compound & symmetry & functional & result \\
\hline
C12H18 & P-1, No. 2 & r2SCAN+rVV10 & mean Bader basin volume (C) 9.4 Å³; mean Bader basin volume (H) 6.3 Å³ \\
delafossite AgYbO2 & - & r²SCAN & mean Bader basin volume (Ag) 22.9 Å³; mean Bader basin volume (Yb) 12.4 Å³; mean Bader basin volume (O) 13.9 Å³ \\
CaCsICl2 & P4/mmm, No. 123 & r2SCAN+rVV10 & mean Bader basin volume (Cs) 40.9 Å³; mean Bader basin volume (Ca) 13.2 Å³; mean Bader basin volume (I) 50.6 Å³; mean Bader basin volume (Cl) 37.0 Å³ \\
CuLa4Ge8 & Pmm2, No. 25 & r²SCAN & mean Bader basin volume (La) 22.7 Å³; mean Bader basin volume (Cu) 14.6 Å³; mean Bader basin volume (Ge) 25.0 Å³ \\
ZnPd9Mn2 & P4/mmm, No. 123 & r²SCAN & mean Bader basin volume (Mn) 10.8 Å³; mean Bader basin volume (Pd) 16.0 Å³; mean Bader basin volume (Zn) 11.3 Å³ \\
AgNbHf & P4/nmm, No. 129 & r²SCAN & mean Bader basin volume (Hf) 16.7 Å³; mean Bader basin volume (Nb) 19.7 Å³; mean Bader basin volume (Ag) 20.1 Å³ \\
GaRh5Mg6 & Immm, No. 71 & r²SCAN & mean Bader basin volume (Mg) 5.2 Å³; mean Bader basin volume (Rh) 25.6 Å³; mean Bader basin volume (Ga) 21.1 Å³ \\
PuHgRbSe3 & Cmcm, No. 63 & r2SCAN+rVV10 & mean Bader basin volume (Rb) 28.3 Å³; mean Bader basin volume (Hg) 24.2 Å³; mean Bader basin volume (Pu) 21.3 Å³; mean Bader basin volume (Se) 35.5 Å³ \\
In2VTi3 & P-3m1, No. 164 & r²SCAN & mean Bader basin volume (Ti) 13.3 Å³; mean Bader basin volume (V) 17.2 Å³; mean Bader basin volume (In) 25.5 Å³ \\
Co6VSi & P4/mmm, No. 123 & r²SCAN & mean Bader basin volume (V) 9.1 Å³; mean Bader basin volume (Co) 11.0 Å³; mean Bader basin volume (Si) 11.6 Å³ \\
AuAgCu & C2/m, No. 12 & r²SCAN & mean Bader basin volume (Cu) 11.6 Å³; mean Bader basin volume (Ag) 15.9 Å³; mean Bader basin volume (Au) 18.8 Å³ \\
Cs3CdCl5 & I4/mcm & r2SCAN+rVV10 & mean Bader basin volume (Cs) 37.5 Å³; mean Bader basin volume (Cd) 19.6 Å³; mean Bader basin volume (Cl) 35.5 Å³ \\
AgYP2S6 & P-31c, No. 163 & r2SCAN+rVV10 & mean Bader basin volume (Ag) 19.2 Å³; mean Bader basin volume (Y) 14.5 Å³; mean Bader basin volume (P) 10.9 Å³; mean Bader basin volume (S) 28.1 Å³ \\
Ni2MgSc8 & C2/m, No. 12 & r²SCAN & mean Bader basin volume (Sc) 18.8 Å³; mean Bader basin volume (Mg) 30.8 Å³; mean Bader basin volume (Ni) 30.1 Å³ \\
Sn5BaTe7 & Cmcm, No. 63 & r2SCAN+rVV10 & mean Bader basin volume (Ba) 29.0 Å³; mean Bader basin volume (Sn) 24.7 Å³; mean Bader basin volume (Te) 39.9 Å³ \\
MgY3N & Pmmm, No. 47 & r²SCAN & mean Bader basin volume (Y) 22.0 Å³; mean Bader basin volume (Mg) 36.3 Å³; mean Bader basin volume (N) 16.3 Å³ \\